Computed values

Task: estimate the derived from G0W0 with the Bethe-Salpeter equation (from r2SCAN) result for alpha-ZrNCl.
Answer: calculated optical bandgap mismatch relative to a target of 4.4 eV 1.60 eV

Q: What does HSE06 hybrid DFT give for Tl2PbTe2 in R-3m?
A: The calculated energy band gap is 0.16 eV.

Task: estimate the r2SCAN+rVV10 result for TaNTe in Pmmn.
Answer: mean atomic volume 21.1 Å³/atom

Task: estimate the r2SCAN+U+rVV10 result for K2Mn5Cl12 in P-1.
Answer: maximum on-site magnetic moment 4.50 μB, μ0M 0.00 T and E(lowest non-FM order) − E(FM) -1 meV per magnetic atom

Task: estimate the r2SCAN meta-GGA result for CsLaRhH5 in P4/nmm.
Answer: mass density 4.71 g/cm³, energy relative to the most stable decomposition products 33 meV atom⁻¹ and atomization energy per atom 3.23 eV/atom

Q: What does r2SCAN meta-GGA give for K2TeI6 in I4/m?
A: The mass density is 4.11 g/cm³, the energy relative to the most stable decomposition products is 15 meV atom⁻¹ and the atomization energy per atom is 2.13 eV/atom.

Task: estimate the r2SCAN meta-GGA result for Rb2Sr(O2)2 in I-42d.
Answer: mass density 4.03 g/cm³, energy relative to the most stable decomposition products 1 meV atom⁻¹ and atomization energy per atom 3.66 eV/atom

Task: estimate the r2SCAN meta-GGA result for CmPtAl in Pnma.
Answer: heat of formation -1.12 eV/atom